Calculated properties

r2SCAN meta-GGA gives an O atom (bonded to 1 In and 3 Zn; 3.03 Å from the defect) at an O vacancy (charge 0; the missing O was bonded to 2 In and 2 Zn; nearest metals Zn at 1.6 Å, Zn at 1.8 Å, In at 1.9 Å, In at 2.8 Å and Zn at 2.9 Å) in amorphous oxide of In and Zn in the atomic ratio 1:3 (remark: such values missed their lab check; a learned potential made the glass) a nuclear quadrupole coupling constant C_Q of ¹⁷O of -2.71 MHz and a quadrupolar asymmetry parameter ηQ of 0.69.
HSE06 on r2SCAN geometries predicts that an O atom (bonded to 1 In, 1 Ga and 2 Zn; 2.79 Å from the defect) at an O vacancy holding one H (charge +1; as H on metal; the missing O was bonded to 1 In, 1 Ga and 1 Zn; nearest metals Zn at 1.9 Å, In at 2.2 Å, Zn at 2.7 Å, Ga at 2.9 Å and In at 3.2 Å) in a-InGaZnO4 (low density, 5.24 g/cc) (remark: such values missed their lab check; a learned potential made the glass; the sign means little, as η is near 1) has a nuclear quadrupole coupling constant C_Q of ¹⁷O of 2.60 MHz.
r2SCAN meta-GGA predicts that an O atom (bonded to 2 Ga and 1 Zn; 2.91 Å from the defect) at an O vacancy holding one H (charge -1; as H on metal; the missing O was bonded to 2 Ga and 1 Zn; nearest metals Ga at 1.9 Å, Zn at 1.9 Å, Ga at 2.4 Å, Zn at 3.2 Å and Ga at 3.3 Å) in amorphous oxide of Ga and Zn in the atomic ratio 1:1 (remark: such values missed their lab check; a learned potential made the glass; metals trap two of the electrons, and in HSE06 such forms are almost never as stable as charge +1) has a nuclear quadrupole coupling constant C_Q of ¹⁷O of 5.87 MHz and a quadrupolar asymmetry parameter ηQ of 0.73.
LAK on r2SCAN geometries gives an O atom (bonded to 3 In and 1 Zn at 1.94 to 2.25 Å) in a-InGaZnO (In:Ga:Zn = 3:1:2) (no defects, quench #4) (remark: such values missed their lab check; a learned potential made the glass) a nuclear quadrupole coupling constant C_Q of ¹⁷O of 1.28 MHz.
r2SCAN meta-GGA predicts that an O atom (bonded to 4 In; 3.74 Å from the defect) at interstitial H (charge +1; as a hydroxyl; nearest metals In at 2.9 Å, In at 2.9 Å, In at 2.9 Å, In at 3.1 Å and In at 3.1 Å) in non-crystalline In2O3 (remark: such values missed their lab check; a learned potential made the glass) has a nuclear quadrupole coupling constant C_Q of ¹⁷O of 2.57 MHz and a quadrupolar asymmetry parameter ηQ of 0.86.
LAK on r2SCAN geometries predicts that an O atom (bonded to 1 Ga and 3 Zn; 3.68 Å from the defect) at an O vacancy holding two H (charge +2; as one H on metal and a hydroxyl; the missing O was bonded to 1 Ga and 2 Zn; nearest metals Ga at 1.8 Å, Zn at 1.9 Å, Zn at 2.9 Å, Ga at 3.3 Å and Zn at 3.4 Å) in amorphous In-Ga-Zn oxide (In:Ga:Zn = 1:1:4) (remark: such values missed their lab check; a learned potential made the glass) has a nuclear quadrupole coupling constant C_Q of ¹⁷O of 1.93 MHz.
r2SCAN with semicore states predicts that an O atom (bonded to 2 In and 2 Zn at 2.06 to 2.11 Å) in amorphous In-Zn oxide (In:Zn = 1:5) (defect-free, quenched sample 1) (remark: such values missed their lab check; a learned potential made the glass) has a nuclear quadrupole coupling constant C_Q of ¹⁷O of -2.31 MHz.
r2SCAN meta-GGA gives an O atom (bonded to 4 Zn at 1.91 to 1.95 Å) in amorphous In-Zn oxide (In:Zn = 1:1) (defect-free, quenched sample 3) (remark: such values missed their lab check; a learned potential made the glass) a nuclear quadrupole coupling constant C_Q of ¹⁷O of 2.59 MHz and a quadrupolar asymmetry parameter ηQ of 0.28.